Calculated properties

Task: estimate the PBE0-D3(BJ) result for the gas-phase reaction GaH2(SiMe3) → GaH2 + SiMe3.
Answer: r(Ga-Si), leaving ligand, reactant geometry 2.412 Å, total WMBO to the leaving ligand 0.94, inverse compliance constant of the breaking bond 132 N/m, QTAIM charge of the leaving ligand in the reactant 0.01 e and D$_e$ (frozen fragment geometries) 288 kJ/mol